{"formula": "AgInSTe", "sg": "R3m, #160", "xc": "r2SCAN meta-GGA", "calculated density [g/cm^3]": 5.392, "average nearest-neighbor distance [Å]": 2.631, "unit-cell parameter a [Å]": 4.374, "c lattice constant [Å]": 21.32, "average distance between S and its 4 nearest neighbours [Å]": 2.643}